{"formula": "Zr on amorphous HfSiO4", "xc": "DFT-r2SCAN", "remark": "a learned potential made the glass; this method failed a lab check: effective work function on HfO₂", "eWF [eV]": 4.000}
{"formula": "HfxTi1−xO2 (x = 0.7)/Ge stack", "xc": "r2SCAN with hybrid band edges", "remark": "a learned potential made the glass; this method failed its lab check", "conduction-band offset ΔE_c (Hf0.7Ti0.3O2 relative to Ge) [eV]": 1.881, "valence-band offset ΔE_v (barrier for holes) [eV]": 2.792}